Computed values

With TM, we obtain for GaTl3Ni4Mn4Nb4 (P-43m) (remark: not the ground state) a magnetic moment of 0.50 μB/atom.